DFT results

ZnTiCl6 in #225 by PET-MAD-S 1.6 (machine-learned potential) -> GH 19.87 GPa, VRH-averaged elastic modulus E 52.09 GPa, c11 73.61 GPa, c12 32.11 GPa, c44 19.30 GPa, isotropic Poisson ratio (VRH) 0.311
Mg4FeSTe4 in I-4 by PET-OMat-S (machine-learned potential) -> GH 14.05 GPa, VRH-averaged elastic modulus E 37.57 GPa, c11 53.51 GPa, c12 29.10 GPa, c13 32.61 GPa, c33 50.65 GPa